Formula & Case & Method & in-plane ⟨Y$_{2D}$⟩ [N/m] \\
\hline
InS & sheet & MACE-MPA-0 (machine-learned potential) & 59.00 \\
MoTe$_{2}$ (molybdenum ditelluride) & two-dimensional (2D) nanosheet & DFT-PBEsol & 86.69 \\